At the RPBE//rev-vdW-DF2 level, the reaction Rh(EtCp)(chd)* → Rh(chd)* + (EtCp)* on Rh(111) precovered with 5.7 NH per nm² (1.57 nm² cell, chd: 1,3-cyclohexadiene) (remark: DFT didn't follow the whole path; the reactant is unbound in this method, so this means little) shows a forward activation barrier from the adsorbed reactant of 2.66 eV.
According to r²SCAN+rVV10//rev-vdW-DF2, the reaction HI* → H* + I* on Ru(0001) precovered with 2.9 tmm per nm² (1.02 nm² cell, tmm: trimethylenemethane) (remark: the same calculation in rev-vdW-DF2 missed its lab check on clean surfaces' barriers) has a forward activation barrier from the adsorbed reactant of 0.09 eV and an E_TS − E(separately adsorbed products) of 2.71 eV.
According to r²SCAN+rVV10//rev-vdW-DF2, CH3CH2I* → CH3CHI* + H* on Mo(110) precovered with 10.7 CO/nm² (1.12 nm² surface supercell) (remark: the same calculation in rev-vdW-DF2 missed its lab check on clean surfaces' barriers) has a forward activation barrier from the adsorbed reactant of 1.55 eV and a saddle-point energy with respect to the gaseous reactant of 0.89 eV.
According to r²SCAN+rVV10//rev-vdW-DF2, the elementary step cyclo[CCH(O)CH2CH2CCHCH2CH2]* → cyclo[CCCH2CH2CCH(O)CH2CH2]* + H* on the Ir(100) surface (remark: the same calculation in rev-vdW-DF2 missed its lab check) has a forward activation barrier from the adsorbed reactant of 0.16 eV.